Q: What does HSE06 give for substitutional Pt on the Si site in zinc-blende Si₀.₅Ge₀.₅ (#216) (ordered-alloy cell, N↑ − N↓ equivalent to 2 μB with defect charge 0 and 1 μB with defect charge -1) (remark: the same atoms are lower as another defect; the spin is unsure; such values missed their lab check)?
A: The ΔE_rel at q = 0, initial geometry q = -1 is 0.18 eV, the electron–phonon coupling strength (Huang–Rhys factor) in charge state 0, from the geometry of charge state -1 is 16, the effective vibrational quantum ħΩ at charge 0 along the generalized coordinate Q between charge states 0 and -1 is 11 meV, the ΔE_rel at q = -1, initial geometry q = 0 is 0.16 eV, the electron–phonon coupling strength (Huang–Rhys factor) in charge state -1, from the geometry of charge state 0 is 15 and the effective vibrational quantum ħΩ at charge -1 along the generalized coordinate Q between charge states 0 and -1 is 11 meV.

Q: What does DD-r2SCAN give for Ga on N's site in wurtzite GaN (P63mc) (net spin 1 μB at charge +3 and 2 μB at charge +2, in a metastable form at charge +2) (remark: one charge is never the lowest (negative U); such values missed their lab check)?
A: The ΔE_rel at q = +3, initial geometry q = +2 is 0.85 eV and the ΔE_rel at q = +2, initial geometry q = +3 is 1.49 eV.

Q: What does HISS give for P on O's site in monoclinic HfO2 (P21/c) (on the O site with 3 Hf neighbours at a mean 2.08 Å, net spin 0 μB at charge +5 and 1 μB at charge +4, in a metastable form at charge +4) (remark: it has rearranged away from the named sites; one charge is never the lowest (negative U); an unsure charge correction; such values missed their lab check)?
A: The ΔE_rel at q = +5, initial geometry q = +4 is 2.78 eV, the electron–phonon coupling strength (Huang–Rhys factor) in charge state +5, from the geometry of charge state +4 is 50, the effective vibrational quantum ħΩ at charge +5 along the generalized coordinate Q between charge states +5 and +4 is 53 meV, the ΔE_rel at q = +4, initial geometry q = +5 is 1.47 eV, the electron–phonon coupling strength (Huang–Rhys factor) in charge state +4, from the geometry of charge state +5 is 48 and the effective vibrational quantum ħΩ at charge +4 along the generalized coordinate Q between charge states +5 and +4 is 27 meV.

Q: What does HSE06 give for an Au interstitial in alpha-Al₂O₃ (#167) (spin state with total moment 0 μB for defect charge +1 and 1 μB for defect charge 0, metastable form of the defect at charge 0) (remark: one charge is never the lowest (negative U); it has rearranged away from the named sites; such values missed their lab check)?
A: The ΔE_rel at q = +1, initial geometry q = 0 is 2.03 eV, the electron–phonon coupling strength (Huang–Rhys factor) in charge state +1, from the geometry of charge state 0 is 57, the effective vibrational quantum ħΩ at charge +1 along the generalized coordinate Q between charge states +1 and 0 is 31 meV, the effective vibrational quantum ħΩ at charge 0 along the generalized coordinate Q between charge states +1 and 0 is 28 meV and the full width at half maximum of the emission band at 0 K for hole capture at charge 0 is 0.66 eV.

Q: What does r2SCAN give for substitutional Hg on the Si site in beta-Si₃N₄ (spin magnetic moments of 1 and 0 μB in charge states -1 and -2, respectively) (remark: such values missed their lab check)?
A: The ΔE_rel at q = -1, initial geometry q = -2 is 0.46 eV, the electron–phonon coupling strength (Huang–Rhys factor) in charge state -1, from the geometry of charge state -2 is 5.6, the effective vibrational quantum ħΩ at charge -1 along the generalized coordinate Q between charge states -1 and -2 is 62 meV, the ΔE_rel at q = -2, initial geometry q = -1 is 0.50 eV, the electron–phonon coupling strength (Huang–Rhys factor) in charge state -2, from the geometry of charge state -1 is 6.0 and the effective vibrational quantum ħΩ at charge -2 along the generalized coordinate Q between charge states -1 and -2 is 66 meV.

Task: estimate the HSE06 result for a F interstitial in monoclinic ZnGaInO₄ (#10) (cation-ordered structure, total magnetic moment 1 μB for q = 0 and 0 μB for q = -1) (remark: such values missed their lab check).
Answer: ΔE_rel at q = 0, initial geometry q = -1 0.93 eV and ΔE_rel at q = -1, initial geometry q = 0 1.89 eV

Task: estimate the DD-r2SCAN result for substitutional Hg on the Si site in low quartz (SiO₂) (spin magnetic moments of 1 and 0 μB in charge states +1 and 0, respectively) (remark: it has rearranged away from the named sites; the same atoms are lower as another defect; such values missed their lab check).
Answer: ΔE_rel at q = +1, initial geometry q = 0 1.23 eV, electron–phonon coupling strength (Huang–Rhys factor) in charge state +1, from the geometry of charge state 0 43, effective vibrational quantum ħΩ at charge +1 along the generalized coordinate Q between charge states +1 and 0 22 meV, ΔE_rel at q = 0, initial geometry q = +1 1.35 eV, electron–phonon coupling strength (Huang–Rhys factor) in charge state 0, from the geometry of charge state +1 42 and effective vibrational quantum ħΩ at charge 0 along the generalized coordinate Q between charge states +1 and 0 26 meV

Task: estimate the r2SCAN result for Au on Si's site in 4H-SiC (P63mc) (on the hexagonal site of Si, net spin 3 μB at charge 0 and 2 μB at charge -1) (remark: such values missed their lab check).
Answer: ΔE_rel at q = 0, initial geometry q = -1 0.25 eV, electron–phonon coupling strength (Huang–Rhys factor) in charge state 0, from the geometry of charge state -1 5.1, effective vibrational quantum ħΩ at charge 0 along the generalized coordinate Q between charge states 0 and -1 36 meV, ΔE_rel at q = -1, initial geometry q = 0 0.25 eV, electron–phonon coupling strength (Huang–Rhys factor) in charge state -1, from the geometry of charge state 0 5.0 and effective vibrational quantum ħΩ at charge -1 along the generalized coordinate Q between charge states 0 and -1 37 meV

Q: What does HSE06 give for substitutional Ru on the Zr site in monoclinic ZrO₂ (#14) (spin state with total moment 1 μB for defect charge -3 and 0 μB for defect charge -4, metastable form of the defect at charge -3) (remark: one charge is never the lowest (negative U); a lower electronic state was found; such values missed their lab check)?
A: The ΔE_rel at q = -3, initial geometry q = -4 is 1.69 eV and the ΔE_rel at q = -4, initial geometry q = -3 is 1.60 eV.

Task: estimate the HISS result for a pair made of a substitutional Au impurity and a F interstitial in diamond cubic Si (#227) (spin magnetic moments of 0 and 1 μB in charge states +2 and +1, respectively) (remark: it has rearranged away from the named sites; such values missed their lab check).
Answer: ΔE_rel at q = +2, initial geometry q = +1 0.13 eV, electron–phonon coupling strength (Huang–Rhys factor) in charge state +2, from the geometry of charge state +1 10, effective vibrational quantum ħΩ at charge +2 along the generalized coordinate Q between charge states +2 and +1 13 meV, ΔE_rel at q = +1, initial geometry q = +2 0.12 eV, electron–phonon coupling strength (Huang–Rhys factor) in charge state +1, from the geometry of charge state +2 10 and effective vibrational quantum ħΩ at charge +1 along the generalized coordinate Q between charge states +2 and +1 12 meV

Q: What does DD-r2SCAN give for substitutional Ni on the Al site in wurtzite AlN (#186) (spin magnetic moments of 2 and 1 μB in charge states -1 and -2, respectively) (remark: such values missed their lab check)?
A: The ΔE_rel at q = -1, initial geometry q = -2 is 0.69 eV, the electron–phonon coupling strength (Huang–Rhys factor) in charge state -1, from the geometry of charge state -2 is 10, the effective vibrational quantum ħΩ at charge -1 along the generalized coordinate Q between charge states -1 and -2 is 56 meV, the ΔE_rel at q = -2, initial geometry q = -1 is 0.64 eV, the electron–phonon coupling strength (Huang–Rhys factor) in charge state -2, from the geometry of charge state -1 is 10 and the effective vibrational quantum ħΩ at charge -2 along the generalized coordinate Q between charge states -1 and -2 is 52 meV.

Q: What does r2SCAN give for a substitutional Ir impurity in alpha-Ge (spin magnetic moments of 0 and 1 μB in charge states +1 and 0, respectively) (remark: such values missed their lab check)?
A: The ΔE_rel at q = +1, initial geometry q = 0 is 0.02 eV, the electron–phonon coupling strength (Huang–Rhys factor) in charge state +1, from the geometry of charge state 0 is 0.94, the effective vibrational quantum ħΩ at charge +1 along the generalized coordinate Q between charge states +1 and 0 is 20 meV, the ΔE_rel at q = 0, initial geometry q = +1 is 0.02 eV, the electron–phonon coupling strength (Huang–Rhys factor) in charge state 0, from the geometry of charge state +1 is 0.95 and the effective vibrational quantum ħΩ at charge 0 along the generalized coordinate Q between charge states +1 and 0 is 20 meV.

Q: What does HISS give for substitutional Co on the Hf site in monoclinic ordered Hf₀.₅Zr₀.₅O₂ (#7) (spin state with total moment 2 μB for defect charge +1 and 3 μB for defect charge 0, metastable form of the defect at charge 0) (remark: the same atoms are lower as another defect; a lower electronic state was found; such values missed their lab check)?
A: The ΔE_rel at q = +1, initial geometry q = 0 is 1.18 eV, the electron–phonon coupling strength (Huang–Rhys factor) in charge state +1, from the geometry of charge state 0 is 27, the effective vibrational quantum ħΩ at charge +1 along the generalized coordinate Q between charge states +1 and 0 is 39 meV, the ΔE_rel at q = 0, initial geometry q = +1 is 1.37 eV, the electron–phonon coupling strength (Huang–Rhys factor) in charge state 0, from the geometry of charge state +1 is 38 and the effective vibrational quantum ħΩ at charge 0 along the generalized coordinate Q between charge states +1 and 0 is 32 meV.